Calculated properties

In8Ge2Sb4SeS in #38 was studied in r²SCAN+D3(BJ)-ATM, where its alloy formation enthalpy from the I-42m parent compounds In4GeSb2Se and In4GeSb2S equals 0.849 meV atom⁻¹.